Computed values

the 180° (100) wall between ferroelectric domains of Pca21 orthorhombic HfO₂ (with the tetragonal pattern reversed and the polar layers in register) was studied in r2SCAN meta-GGA (remark: not checked against measurements), where its domain wall energy equals 290.7 mJ/m², its barrier for the whole wall to move one step with oxygen crossing the cation plane equals 28.5 mJ/m² and its change in polarization across the wall, with oxygen crossing the cation plane equals 138.7 μC cm⁻².